Calculated properties

Q: What does BEEF-vdW on rev-vdW-DF2 geometries give for an ordered monolayer of the thiol C12H10S (R-SH → RS* + ½ H2, R = biphenyl-4-yl) on clean Cu(100) (Γ = 3.94 molecules nm⁻², 2/cell) (remark: this kind of calculation missed its lab check; without the metal adatoms that real thiolates bind; such changes were mostly too negative)?
A: The coating-induced work function change is -1.15 eV.